According to HSE06-D3//r2SCAN+rVV10, NH2 on the fluorinated α-Al2O3 (0001) face with 5.1 on-top F and 5.1 bridging F per square nanometre (coverage 0.73 per nm², intact) (remark: not checked against measurements) has an adsorption energy (negative if bound) of -1.38 eV.
According to RPBE-D3//r2SCAN+rVV10, O2(ads) on bare β-phase Si3N4(10-10) (coverage 0.76 per nm², intact) (remark: not checked against measurements; a bond of the surface opens) has an adsorption energy (negative if bound) of -3.95 eV.
According to rev-vdW-DF2, Ru(EtCp)2 adsorbed on Al/Ru-terminated RuAl(110) (remark: this method missed its lab check) has an adsorption energy E_ads (negative = bound) of -1.30 eV and a formation energy E_f with respect to solid ruthenium and gaseous CH4 and H2 of 12.82 eV.
At the RPBE//rev-vdW-DF2 level, AlH3(N(CH3)3) adsorbed on Al-terminated Al3Ta(110) precovered with 17.9 Ta per nm² (1.4 nm² cell) (remark: the same calculation in rev-vdW-DF2 missed its lab check on clean surfaces; a bond is so stretched that an adsorbate may be little more than its pieces; an adsorbed state may be short-lived; it may split as it lands) shows an adsorption energy E_ads (negative = bound) of -3.17 eV and an adsorption energy penalty vs. the clean surface (positive = weaker binding) of -2.42 eV.
According to RPBE-D3//r2SCAN+rVV10, SiH2Cl2 on clean NiO(100) (coverage 0.73 per nm², intact) (remark: not checked against measurements; no Hubbard U) has an adsorption energy (negative if bound) of -1.48 eV.
At the rev-vdW-DF2 level, Al(CH3)3 adsorbed on Al/Sc-terminated Al3Sc(111) precovered with 2.5 Me-amd per nm² (2.03 nm² cell, Me-amd: N,N'-dimethylacetamidinate) (remark: this method missed its lab check on clean surfaces; the layer rearranges into a higher form than its reference, and a lower one may exist) shows an adsorption energy E_ads (negative = bound) of -1.02 eV.
At the RPBE-D3//r2SCAN+rVV10 level, CH4 adsorbed on bare Ge(111), with adatoms and rest atoms (2×2) (coverage 0.60 per nm², intact) (remark: the same calculation in r2SCAN+rVV10 missed its lab check) shows an adsorption energy (negative if bound) of -0.16 eV.
At the HSE06-D3//r2SCAN+rVV10 level, SiH2I2* on rutile TiO2(110) chlorinated with 2.6 on-top and 2.6 bridging Cl per nm² (coverage 0.87 per nm², intact) (remark: not checked against measurements; depends on the slab's thickness) shows an adsorption energy (negative if bound) of -1.16 eV.
According to rev-vdW-DF2//r2SCAN+rVV10, adsorption structure of CF3COOH on bare, non-hydroxylated m-ZrO2(-111) (coverage 0.75 per nm², intact) (remark: not checked against measurements; at best metastable, as a reacted form is lower in r2SCAN+rVV10; a bond of the surface opens) has an adsorption energy (negative if bound) of -1.81 eV.
According to rev-vdW-DF2//r2SCAN+rVV10, Ta(NMe2)5 adsorbed on hydroxylated β-Ga2O3(010), with 5.8 terminal OH and 5.8 bridging OH per nm² (coverage 0.73 per nm², intact) (remark: not checked against measurements) has an adsorption energy (negative if bound) of -0.88 eV.
At the rev-vdW-DF2//r2SCAN+rVV10 level, SF6 at the mono-Cl-terminated Si(111) surface, one Cl per topmost Si (coverage 0.87 per nm², intact) (remark: not checked against measurements) shows an adsorption energy (negative if bound) of -0.14 eV.
At the RPBE//rev-vdW-DF2 level, CH3 adsorbed on Si-terminated NbSi2(10-12) precovered with 3.9 Cl per nm² (1.53 nm² cell) (remark: the same calculation in rev-vdW-DF2 missed its lab check on clean surfaces) shows an adsorption energy E_ads (negative = bound) of -2.14 eV and an adsorption energy penalty vs. the clean surface (positive = weaker binding) of -0.11 eV.
At the r2SCAN+rVV10//rev-vdW-DF2 level, H2 adsorbed on Ru(10-15) precovered with 1.2 cymene per nm² (1.69 nm² cell, cymene: p-cymene) (remark: the same calculation in rev-vdW-DF2 missed its lab check on clean surfaces; an adsorbed state may be short-lived; it may split as it lands) shows an adsorption energy E_ads (negative = bound) of -1.02 eV.
According to r2SCAN+rVV10//rev-vdW-DF2, CH3OH on Mo(110) with 6.2 preadsorbed I atoms per nm² (1.12 nm² cell) (remark: the same calculation in rev-vdW-DF2 missed its lab check on clean surfaces) has an adsorption energy E_ads (negative = bound) of -0.61 eV and an adsorption energy penalty vs. the clean surface (positive = weaker binding) of 0.36 eV.
According to ωB97M-V//r2SCAN+rVV10, SiHCl3 on a fluorinated bixbyite In2O3(111) slab with 3.4 F in bridging sites per nm² (coverage 0.56 per nm², intact) (remark: not checked against measurements; at best metastable, as a reacted form is lower in r2SCAN+rVV10) has an adsorption energy (negative if bound) of -1.00 eV.
According to rev-vdW-DF2, (CH3)2NNH2 adsorbed on Rh(111) with a precoverage of 3.0 CH2CHCH2 nm⁻² (1.01 nm² cell) (remark: this method missed its lab check on clean surfaces) has an adsorption energy E_ads (negative = bound) of -0.94 eV and an adsorption energy penalty vs. the clean surface (positive = weaker binding) of 0.76 eV.
According to rev-vdW-DF2, the SiHF3/HfSi(210) adsorption system (Si-terminated surface, crystal axes chosen so that b < c < a) (remark: this method missed its lab check; some starts fell apart, so it may be short-lived) has an adsorption energy E_ads (negative = bound) of -1.04 eV and a ΔE_form with HF, SiH4 and H2 gases as the energy reference of -4.95 eV.
At the rev-vdW-DF2 level, H2 adsorbed on Si-terminated NiSi2(111) precovered with 13.0 Si per nm² (1.15 nm² cell) (remark: this method missed its lab check on clean surfaces) shows an adsorption energy E_ads (negative = bound) of -0.08 eV and an adsorption energy penalty vs. the clean surface (positive = weaker binding) of -0.03 eV.
At the RPBE//rev-vdW-DF2 level, SiH3CH3 adsorbed on Si-terminated tetragonal MoSi2(112) precovered with 3.6 (Cp) per nm² (1.65 nm² cell) (remark: the same calculation in rev-vdW-DF2 missed its lab check on clean surfaces; the search may have missed a lower arrangement of the layer) shows an adsorption energy E_ads (negative = bound) of 0.21 eV.
At the RPBE//rev-vdW-DF2 level, AlH3(N(CH3)3) adsorbed on Al/Ir-terminated IrAl(110) precovered with 9.8 F per nm² (1.02 nm² cell) (remark: the same calculation in rev-vdW-DF2 missed its lab check on clean surfaces; the surface itself rearranges; a bond is so stretched that an adsorbate may be little more than its pieces; the layer rearranges into a lower form than its reference; it may split as it lands; the layer has a lower arrangement that the search missed; the search may have missed a lower arrangement of the layer; may include a further rebuilding of the surface) shows an adsorption energy E_ads (negative = bound) of -3.78 eV.
At the optB88-vdW//rev-vdW-DF2 level, SiCl4 adsorbed on Si-terminated C54-TiSi2(111) precovered with 1.7 C6H6 per nm² (1.82 nm² cell) (remark: the same calculation in rev-vdW-DF2 missed its lab check on clean surfaces) shows an adsorption energy E_ads (negative = bound) of -0.69 eV.
According to RPBE//rev-vdW-DF2, CH3C(CH2)NCH2(ads) on the mixed Ni–Si termination of NiSi(010) (unit cell edges b < a < c) (remark: the same calculation in rev-vdW-DF2 missed its lab check) has an adsorption energy E_ads (negative = bound) of -2.14 eV and a ΔE_form with CH4, NH3 and H2 gases as the energy reference of 3.86 eV.
According to r2SCAN+rVV10, MoO2Cl2 on the hydrogen-terminated diamond (111) surface (one H per top-layer C atom) (coverage 1.14 per nm², intact) (remark: not checked against measurements; the gap nearly closes, so it's sensitive to the cell and method) has an adsorption energy (negative if bound) of -0.40 eV.
According to optB88-vdW//rev-vdW-DF2, (CH3)2NNH2 adsorbed on Ir(111) with a precoverage of 2.9 CH2CHCH2 nm⁻² (1.03 nm² cell) (remark: the same calculation in rev-vdW-DF2 missed its lab check on clean surfaces) has an adsorption energy E_ads (negative = bound) of -1.06 eV and an adsorption energy penalty vs. the clean surface (positive = weaker binding) of 0.77 eV.